Calculated properties

- C on O's site with added H near the interface of amorphous Al2O3 on amorphous InGa3Zn2O8, 5.9 Å into the amorphous InGa3Zn2O8 from interface 1: TASK (remark: one site in one model; the glass itself may hold the carrier; the passivant doesn't stay bonded at the defect; includes a wider rearrangement of the stack; an unsure charge correction; its depth differs with its charge; the same calculation in HSE06 missed its lab check) thermodynamic charge-state transition energy (+7/+5) measured from the valence band top of amorphous InGa₃Zn₂O₈ 2.18 eV